Computed values

* tetragonal Cd4AgAl3 (space group P4/mmm): DFT-HSE06 cell volume per atom 19.7 A^3/atom
* monoclinic MnPtNi4 (space group C2/m): DFT-r2SCAN (remark: doubtful: it includes the strain energy of another functional's geometry) heat of formation -0.19 eV/atom
* CTe2 (space group Cmce): r²SCAN+D4 cell volume per atom 34.6 A^3/atom
* hexagonal PtCo7 (space group P-6m2): DFT-r2SCAN (remark: doubtful: it includes the strain energy of another functional's geometry) heat of formation -0.04 eV/atom
* TaCo2 (space group Fd-3m), at 6 GPa: DFT-r2SCAN calculated band gap 0.00 eV
* tetragonal Ni9AuSb2 (space group P4/mmm): SevenNet-l3i5 (machine-learned potential) cell volume per atom 12.8 A^3/atom
* monoclinic PdPt4 (space group C2/m): LDA (VWN) electronic DOS in a window of about ±0.2 eV centered on the Fermi energy 1.888 states/eV per atom
* monoclinic Cu2V2Se3S3 (space group Pm), +1.5% uniaxial strain parallel to [001]: r²SCAN+D3(BJ) cell volume per atom 17.8 A^3/atom